DFT results

Heusler Co2MnGa (space group No. 225) by r2SCAN meta-GGA -> bulk modulus K 194 GPa
Nb1 O5 V1 (space group No. 62) by r²SCAN+rVV10 -> bulk modulus K 109 GPa
MnMoTeO6 (space group P21212) by r²SCAN+U+rVV10 -> bulk modulus K 67 GPa
Eu1 N7 Si4 Y1 (space group No. 186) by r2SCAN meta-GGA -> bulk modulus K 185 GPa